Computed values

DFT-PBE gives orthorhombic ordered W₀.₅Mo₀.₅N (100) [Pnnm] (9.9 Å thick film) a density of states within about 0.2 eV of the Fermi energy of 0.455 states/eV per atom.

DFT-r2SCAN gives tetragonal ordered Sn₀.₅Ge₀.₅Sb [I4̄2d] a density of states within about 0.2 eV of the Fermi energy of 0.496 states/eV per atom.

DFT-PBEsol predicts that the (110) surface of IrNiGeSi [Pmm2] (6.8 Å film) has a density of states within about 0.2 eV of the Fermi energy of 0.433 states/eV per atom.

revPBE gives rhombohedral TlIn (112̄0) [R3̄m] (7.0 Å thick film) a density of states within about 0.2 eV of the Fermi energy of 0.515 states/eV per atom.

DFT-PBEsol gives tetragonal FeCoB₂ (100) [I4̄m2] (4.4 Å thick film) a density of states within about 0.2 eV of the Fermi energy of 0.697 states/eV per atom, a spin polarisation near the Fermi level of -37.50 % and a highest spin magnetic moment among all atomic sites of 1.928 μ_B.

DFT-PBE gives monoclinic CoAuAs₂S₂ (100) [P2₁] (5.9 Å thick film) a density of states within about 0.2 eV of the Fermi energy of 0.625 states/eV per atom.

DFT-r2SCAN gives the (11-20) surface of Ag2GaSn [P-6m2] (8.1 Å film) (remark: doubtful) a density of states within about 0.2 eV of the Fermi energy of 0.406 states/eV per atom.

DFT-PBE gives monoclinic TiGeSi (001) [C2/c] (8.6 Å thick film) a density of states within about 0.2 eV of the Fermi energy of 0.854 states/eV per atom.